First-principles data

Crystal; Case; Functional; Remark; l = 0 component of the spin population in the atom's PAW augmentation sphere [electrons]; l = 1 projected spin population in the atom's PAW augmentation sphere [electrons]
amorphous InGaZnO4 of low density (5.53 g/cm³); "O atom (neighbours Ga at 1.83 Å (which has 4 O), Zn at 1.88 Å (4 O), Zn at 1.92 Å (3 O); 2.6 Å from the defect) at interstitial H (charge 0; as H on metal; nearest metals Zn at 1.7 Å, Zn at 1.8 Å, Ga at 3.1 Å, Zn at 3.4 Å and Ga at 3.6 Å)"; r2SCAN meta-GGA; "a learned potential made the glass; the structure isn't a minimum in HSE06; this form is never the stable one in HSE06"; 0.003; 0.078